Simulation summary

compound; symmetry; theory; result
Tl₅Te₂Cl; I4/mcm, #140; r2SCAN+rVV10; "ρ 8.51 g/cm3; energy above the convex hull of competing phases 6 meV/atom; cohesive energy Ec 2.81 eV per atom"
SrCsH₃; Pm-3m, #221; DFT (r2SCAN); "ρ 3.23 g/cm3; energy above the convex hull of competing phases 23 meV/atom; cohesive energy Ec 2.38 eV per atom"
Gd7Tl3C2; Cmmm; DFT (r2SCAN); "ρ 9.65 g/cm3; energy above the convex hull of competing phases 17 meV/atom; cohesive energy Ec 4.61 eV per atom; Fermi-level density of states 0.32 per eV per atom"
RuTa₅B₄; Pmm2, #25; DFT-PBE; "ρ 14.14 g/cm3; energy above the convex hull of competing phases 33 meV/atom; cohesive energy Ec 7.93 eV per atom; Fermi-level density of states 0.60 per eV per atom"
MnFe2As3; Cmc21; DFT (r2SCAN); "ρ 7.22 g/cm3; energy above the convex hull of competing phases 53 meV/atom; cohesive energy Ec 3.69 eV per atom; Fermi-level density of states 0.41 per eV per atom"
InAlAs2; Pmc21; r2SCAN+rVV10; "ρ 4.80 g/cm3; energy above the convex hull of competing phases 13 meV/atom; cohesive energy Ec 3.60 eV per atom"
BeCuTl₂Cl₆; P2₁/m, #11; r2SCAN+rVV10; "ρ 4.64 g/cm3; energy above the convex hull of competing phases 22 meV/atom; cohesive energy Ec 3.31 eV per atom"
AuAgK₂O₄; Amm2, #38; DFT (r2SCAN); "ρ 4.92 g/cm3; energy above the convex hull of competing phases 8 meV/atom; cohesive energy Ec 3.26 eV per atom"